BaCu₂O₂ in I4₁/amd, #141 | DFT (PBE) | hole effective mass (harmonic mean over directions): 0.962 mₑ
Li₂TaSbO₆ in R3, #146 | vdW-DF-cx (remark: doubtful) | hole effective mass (harmonic mean over directions): 2.052 mₑ